First-principles data

HISS run on monoclinic HfO2 (space group P21/c), interstitial Mo, net spin 1 μB at charge +5 and 2 μB at charge +4 (remark: the spin is unsure; an unsure charge correction) finished: ΔQ (+5/+4) = 1.93 amu^½ Å, largest shift in atomic position between the relaxed +5 and +4 charge states = 0.10 Å
HSE06 run on orthorhombic disilicon dinitride oxide (Si2N2O) (space group Cmc21, no. 36), substitutional Al impurity at the Si site (Al_Si), spin-polarized, total moment 1 μB at charge state 0 and 0 μB at charge state -1 finished: ΔQ (0/-1) = 1.31 amu^½ Å, largest shift in atomic position between the relaxed 0 and -1 charge states = 0.13 Å
HSE06 run on wurtzite GaN (space group P63mc), interstitial Ru, net spin 1 μB at charge +1 and 0 μB at charge 0, in a metastable form at charge 0 (remark: one charge is never the lowest (negative U); one charge would lose its carrier to a band) finished: ΔQ (+1/0) = 6.32 amu^½ Å, largest shift in atomic position between the relaxed +1 and 0 charge states = 0.44 Å
HSE06 run on beta-Ga₂O₃ (space group C2/m), Tc-on-Ga substitution, Ga sublattice position coordinated by 6 O atoms, mean separation 2.00 Å, total spin magnetization 3 μB (charge state +1), 2 μB (charge state 0) finished: ΔQ (+1/0) = 1.33 amu^½ Å, largest shift in atomic position between the relaxed +1 and 0 charge states = 0.10 Å